Simulation summary

[PET-OMat-S (machine-learned potential)] FePbF6 (R-3): volume = 16.7 Å³ per atom
[HSE06] Pd4Au (Immm), +1.5% biaxial strain in the (010) plane, other dimensions held: computed band gap = 0.00 eV